First-principles data

compound & case & method & remark & energy of mixing from MgI2 and MgBr2 as such sheets [meV/atom] \\
\hline
Mg$_{4}$IBr$_{7}$ & two-dimensional structure & PBEsol & doubtful: the cell and its end members may not have kept one structure & 4.437 \\